First-principles data

Mn substituting for Al at the Σ3 (112)[1-10] symmetric tilt grain boundary in CsCl-type NiAl, 4.98 solute atoms per nm² / r2SCAN / minimum Mn-Ni distance: 2.46 Å / minimum Mn-Al distance: 2.55 Å / net Bader charge of the Mn solute atom: 0.42 e / normal expansion relative to the clean grain boundary: 0.01 Å / magnetic moment at the Mn solute site: 3.60 Bohr magnetons